DFT results

1. Ru(dmbd)(CO)3 adsorbed on Al/Ru-terminated RuAl(110), dmbd: 2,3-dimethylbutadiene: rev-vdW-DF2 (remark: some starts fell apart, so it may be short-lived) closest Ru(ads)–Al(surf) contact 2.60 Å, nearest-neighbour distance from adsorbate Ru to surface Ru 2.72 Å, closest C(ads)–Ru(surf) contact 2.02 Å, closest C(ads)–Al(surf) contact 2.26 Å, closest H(ads)–Ru(surf) contact 1.90 Å, closest O(ads)–Ru(surf) contact 2.23 Å